| Crystal | Space group | System | Method | Remark | Result |
|---|---|---|---|---|---|
| InAs (space group F-43m) doped with Ge to 1.1×10²¹ cm⁻³ (6.25% substitution of As) | - | ordered neutral dopants, r2SCAN+rVV10 lattice parameters of the pristine host, spin-orbit coupling neglected | TASK on r2SCAN geometries | not checked against measurements | calculated band gap of the undoped host 0.674 eV |
| (2×1)-reconstructed Si(100) surface with each dimer capped by one OH and one H and all OH on the same side of the row | - | band of the Mo-O stretch of O bonded to Mo and Si (mixed with the Si-O stretch of O bonded to Mo and Si; motion of the slab's own bonds; one mode per cell) at the reacting site after the step O-H* + MoO2Cl2 → O-MoO2Cl* + HCl, 1.2 nm² per periodic cell | r2SCAN+rVV10 | the product may have lower forms | harmonic wavenumber 554 cm-1; harmonic wavenumber with D in place of H 553 cm-1 |
| Cu2O(100) with 5.6 bridging OH/nm² (model of native copper oxide) | - | MoCl5 adsorbed on a full inhibitor layer of acetic acid (bound by AcOH + OH* → C2H3O2* + H2O; 5.6 per nm²), less one molecule per cell,, 10 Pa gas pressure, 1.43 nm² cell | transition-state theory on optB88-vdW//r2SCAN+rVV10 | not checked against measurements; with estimated vibrations | log10 of the equilibrium fractional coverage by the intact molecule, ignoring reactions (400 °C) -5.7 |
| monoclinic hafnium(IV) oxide | No. 14 | nitrogen at the oxygen position neighboring calcium at the hafnium position, net charge +1, oxygen site of coordination number 3, defect symmetry C1 | RPBE at r2SCAN's lattice | - | bond length N-O (at the defect) 1.277 Å |
| N2H4 on 2×1-reconstructed Si0.5Ge0.5(100) with both atoms of each dimer capped by one Cl | - | molecular adsorption, coverage 0.82 nm⁻² | HSE06-D3//r2SCAN+rVV10 | not checked against measurements; one random arrangement of the alloy | adsorption energy (negative if bound) -0.64 eV |
| amorphous indium zinc oxide with an atomic In:Zn ratio of 1:1 | - | In atom (bonded to 5 O at 2.05 to 2.25 Å), pristine structure from quench run 4 | r2SCAN meta-GGA | such values missed their lab check, which had only other elements; a learned potential made the glass | quadrupole coupling C_Q of ¹¹⁵In 138 MHz; field-gradient asymmetry η 0.63 |
| reactant complex of the gas-phase reaction Mo(MeCp)(CO)(NO) + SiH3OH → MoH(OSiH3)(MeCp)(CO)(NO) | - | singlet; second reactant: a molecular model of a lone silanol, in its smallest model; surface modeled: silica | ωB97M-V//ωB97X-D3(BJ) | not checked against measurements | enthalpy at 298 K relative to the separated reactants -159.4 kJ/mol |
| O vacancy with added H near the amorphous SiO2/amorphous InGaZnO4 interface (model 2) | - | depth in a-InGaZnO4 = 3.2 Å, relative to interface 1 | TASK | one site in one model; one charge is only metastable; the glass itself may hold the carrier; the passivant doesn't stay bonded at the defect; includes a wider rearrangement of the stack; an unsure charge correction; the same calculation in HSE06 missed its lab check | transition level above valence band of amorphous InGaZnO4 (+3/+2) 3.29 eV |
| MoSi2 | I4/mmm | C11b structure, in tension along [001], other stresses relaxed | DFT (PBEsol) | the same calculation in r2SCAN missed its lab check; in r2SCAN an instability sets in before the peak | ideal tensile strength (first peak of the true stress) 36.4 GPa |
| gaseous Ni(CO)3(N2) | - | name: tricarbonyl(dinitrogen)nickel | binary-encounter-Bethe (BEB) theory on Hartree-Fock orbitals with an ωB97M-V threshold | not checked against measurements; its ionization threshold is unsure; Hartree-Fock's electronic state may differ from DFT's | total electron-impact ionization cross section at 10 eV 0.248 Å²; total electron-impact ionization cross section at 12 eV 0.541 Å²; total electron-impact ionization cross section at 15 eV 1.09 Å²; total electron-impact ionization cross section at 20 eV 2.55 Å²; total electron-impact ionization cross section at 30 eV 6.57 Å²; total electron-impact ionization cross section at 50 eV 10.9 Å² |
| bare Ru(0001) surface | - | In atom (in ClIn; bonded to Cl, and to 3 Ru of the surface) of reacted InCl3 (split into ClIn (on Ru) and 2 × Cl (on Ru)), surface coverage 0.99 nm⁻² | r2SCAN ΔSCF on r2SCAN+rVV10 geometries | its lab check passed, but had no case like this; its calibration, in a metal, may not carry over; other products may be lower | core-level In 3d5/2 binding energy (from the Fermi level, calibrated to one measured line) 443.91 eV |
| lone Al atom on a substrate-free pristine 1T-PtS2 single layer | - | in its adsorbed configuration | r2SCAN+rVV10 | - | Bader charge of Al 1.32 e; Hirshfeld moment of Al 0.56 μB; net spin moment 1 μB; shortest Al-S distance 2.44 Å |
| cyclo[CH2CH2CH2CHCH] adsorbed on Ni(111) | - | - | optB88-vdW//rev-vdW-DF2 | the same calculation in rev-vdW-DF2 missed its lab check | adsorption energy (negative if bound) -1.09 eV; formation energy (against CH4(g) and H2(g)) 3.71 eV |
| an isolated pair of neutral N and I atoms | - | lowest electronic state found, relative to the separate atoms | scalar-relativistic ωB97M-V | not checked against measurements | interaction energy (0.2 Å apart) 6936.2 eV; interaction energy (0.25 Å apart) 4287.6 eV; interaction energy (0.3 Å apart) 2823.3 eV; interaction energy (0.35 Å apart) 1968.3 eV; interaction energy (0.4 Å apart) 1427.0 eV; interaction energy (0.45 Å apart) 1051.1 eV |
| sigma-9 (114)[1-10] symmetric tilt grain boundary in bcc Mo containing Pt | - | 0.84 nm² per solute atom | r2SCAN meta-GGA | only its sign was checked against measurements | Rice-Wang change in the work of separation per solute atom (negative if embrittling) (solute at its most stable site on either fracture surface) -0.36 eV; change in the work of separation per area (solute at its most stable site on either fracture surface) -0.07 J/m² |
| reaction Rh(EtCp)(cod)(g) + 15/2 N2H4(g) → Rh(s) + 15 HCN(g) + 18 H2(g) | - | cod: 1,5-cyclooctadiene | ωB97M-V with measured sublimation enthalpies | this method missed its lab check | reaction enthalpy at 298 K 13.30 eV |
| 4H-carborundum | - | tin at the carbon position, 4H polytype, hexagonal C site, neutral charge state, defect concentration 1 × 10²⁰ cm⁻³, orientationally averaged | HSE06 (partly with r2SCAN force constants) + T-matrix and Boltzmann transport | the same calculation in r2SCAN missed its lab check; from a small supercell, whose images affect the defect strongly | reduction of the lattice thermal conductivity at 300 K 68 %; added thermal resistivity at 300 K 4.6 m K/kW |
| quartz (silicon(IV) oxide) | No. 154 | rhenium at the silicon position, net spin moment: 2 μB for charge +1, 1 μB for charge 0 | HSE06 hybrid DFT | such energies were too low in their lab check | vertical emission energy if radiative (electron capture at charge +1) 2.47 eV; vertical photoionization energy (electron release from charge 0) 5.30 eV; vertical emission energy if radiative (hole capture at charge 0) 2.52 eV; vertical photoionization energy (hole release from charge +1) 5.35 eV |
| gas-phase dissociative electron attachment e⁻ + SiMe2(NMe2)2 → SiMe2(NMe2) + NMe2⁻ | - | - | CCSD(T)//ωB97X-D3(BJ) | not checked against measurements | thermochemical threshold energy at 0 K 3.65 eV |
| spinel CuRh2S4 | Fd-3m | r2SCAN structure | HSE06 + Boltzmann transport with a constant mean free path | not checked against measurements | transverse orbital magnetoresistance Δρ/ρ (averaged over three axes, with field times mean free path at 100 T nm) 2.4 %; transverse orbital magnetoresistance Δρ/ρ (averaged over three axes, with field times mean free path at 1000 T nm) 69 %; longitudinal orbital magnetoresistance Δρ/ρ (averaged over three axes, with field times mean free path at 100 T nm) 0.81 %; longitudinal orbital magnetoresistance Δρ/ρ (averaged over three axes, with field times mean free path at 1000 T nm) 11 % |
| vacancy of S beside a vacancy of S across the layer in free-standing monolayer 2H-MoS2 | - | - | rev-vdW-DF2 | - | most stable charge with Fermi level in mid gap 0.00 e |
| gas-phase dissociation GeMeI2 → GeI2 + CH3 | - | - | PBE0-D3(BJ)//ωB97X-D3(BJ) | not checked against measurements | bond dissociation energy at 0 K 1.46 eV |
| (Y, Al) co-substituted perovskite CaTiO3 (3 Y on Ca sites and 3 Al on Ti sites per 8 formula units) | - | one SQS supercell relaxed to zero stress, P1 symmetry, pseudocubic a ≤ b ≤ c | DFT (PBEsol) | not checked against measurements; the perovskite cell's tilts and polarity may come from its cation order; the cell is polar, so this may be a frozen ferroelectric's response; includes local shifts around the defects | ionic polarization from formal charges 3.3 μC/cm² |
| amorphous oxide with a metal composition of In:Ga:Zn = 2:1:3 | - | O atom (bonded to 1 In, 1 Ga and 2 Zn at 1.90 to 2.61 Å), pristine structure from quench run 1 | LAK on r2SCAN geometries | such values missed their lab check; a learned potential made the glass | quadrupole coupling C_Q of ¹⁷O -1.78 MHz |
| Mg-Si co-doped wurtzite AlN with 16.7% Mg and 16.7% Si on the cation sites | - | (0001)-oriented film at 0% biaxial strain, single Al32Mg8Si8N48 special quasirandom structure, monodomain | r2SCAN+rVV10 | not checked against measurements | elastic constant C11 375 GPa; elastic constant C12 133 GPa; elastic constant C13 105 GPa; elastic constant C33 348 GPa; elastic constant C44 114 GPa |
| t-phase Hf0.5Zr0.5O2 (P42/nmc) with 12.5% Nd (cation-site basis) and 3.12% compensating O vacancies (O-site basis) | - | unstressed, disorder represented by a single Hf14Zr14Nd4O62 quasirandom cell | r2SCAN meta-GGA | the same calculation in r2SCAN+rVV10 missed its lab check | energy relative to the polar Pca21 phase -11.3 meV per formula unit |
| amorphous oxide with a metal composition of In:Ga:Zn = 2:1:1 | - | Zn atom (neighbours O at 1.87, 1.93 and 2.04 Å; nearest metal Zn at 2.68 Å; 1.93 Å from the defect) at an O vacancy (charge +1; the missing O was bonded to 2 In and 2 Zn; nearest metals Zn at 1.8 Å, Zn at 1.9 Å, In at 2.0 Å, In at 2.4 Å and Ga at 3.7 Å) | LAK on r2SCAN geometries | not checked against measurements; a learned potential made the glass; it may ionize in a larger cell; the isotropic part lacks core polarization; this form is never the stable one in HSE06 | isotropic ⁶⁷Zn hyperfine coupling 104 MHz; principal ⁶⁷Zn hyperfine value (smallest in size) 97.0 MHz; principal ⁶⁷Zn hyperfine value (middle in size) 102 MHz; principal ⁶⁷Zn hyperfine value (largest in size) 113 MHz |
| Y–O bond cleavage in Y(OH)F(H2O)-OY(OH)2(H2O) (a cluster model of Y2O3) by HF in aqueous solution | - | pathway with the entering group first bound to the metal, at 1 M etchant with 3 more explicit waters | ωB97M-V/C-PCM//B3LYP-D4 | this method missed its lab check; includes the metal's uptake of water; the metal may hold too few waters; forms with a further bridge, which can be much lower, were left out | Gibbs energy of the reactant complex relative to the separated reactants (25 °C) -147.9 kJ/mol; Gibbs energy of the first transition state relative to the separated reactants (Y-F forms, 25 °C) -94.0 kJ/mol; Gibbs energy of the first intermediate relative to the separated reactants (with the bond whole and a new group other than water on the metal, 25 °C) -172.1 kJ/mol; Gibbs energy of the second intermediate relative to the separated reactants (with the bond whole and a new group other than water on the metal, 25 °C) -116.7 kJ/mol; Gibbs energy of the third transition state relative to the separated reactants (Y-O breaks, 25 °C) -117.4 kJ/mol; Gibbs energy of the product complex relative to the separated reactants (25 °C) -99.6 kJ/mol |
| tetragonal barium metatitanate | - | zinc in an interstitial position | DD-RSH-CAM | the perfect host is probably unstable at 0 K; a lower state may be missing; a further charge may be stable; this method missed its lab check | highest stable charge 2 e; lowest stable charge 0.00 e |
| initially bare Al(111), after adsorbing 1.2 H per nm² | - | removal of one surface atom as Al(g), 0.83 nm² cell | rev-vdW-DF2//r2SCAN+rVV10 | not checked against measurements; an upper bound | removal energy (at the easiest site found, with any ligands taken from the surface) 3.57 eV |
| the gas-phase ligand exchange RuOF4 + AlCl3 → RuOClF3 + AlCl2F | - | - | PW6B95-D3(BJ)//ωB97X-D3(BJ) | not checked against measurements | reaction enthalpy at 298 K -66.6 kJ/mol |
| wurtzite Al0.83Sc0.17N doped with 2.08% La on the cation sites | - | unstressed, disorder represented by a single Al39Sc8LaN48 quasirandom cell | DFT-LDA | the same calculation in r2SCAN+rVV10 missed its lab check | optical permittivity perpendicular to c 5.09; optical permittivity along c 5.28 |